DFT results

| Formula | Space group | Case | Functional | Electron affinity [eV] |
|---|---|---|---|---|
| CdHgTe2 | P3m1 | (11-20) surface, 9.2 Å film | PBEsol+D3(BJ) | 4.04 |